r2SCAN-L gives BaAgHgGa3 in P63/mmc (remark: doubtful: it includes the strain energy of another functional's geometry) a ΔEf of -0.21 eV per atom.

MACE-MPA-0 (machine-learned potential) predicts that AgAlCd2O4 in I-42m, tetragonal has a ΔEf of -1.58 eV per atom.

mBEEF predicts that Al2NbRu in P4/mmm, tetragonal (remark: doubtful: it includes the strain energy of another functional's geometry) has a ΔEf of -0.61 eV per atom.

vdW-DF3-opt1 gives Mg2PdAu6 in C2/m (remark: doubtful: it includes the strain energy of another functional's geometry) a ΔEf of -0.40 eV per atom.

HSE06 hybrid DFT predicts that ordered BeHg0.5Zn1.5S3 in C2, monoclinic has a ΔEf of -0.87 eV per atom.

r2SCAN meta-GGA predicts that Ba4Co3Ga8Ni in Cm, monoclinic has a ΔEf of -0.31 eV per atom.

r2SCAN meta-GGA predicts that AlO8ScTa2 in P1, triclinic has a ΔEf of -3.32 eV per atom.

PET-OMat-S (machine-learned potential) gives BaGa2Si2Sr2 in Immm, orthorhombic a ΔEf of -0.46 eV per atom.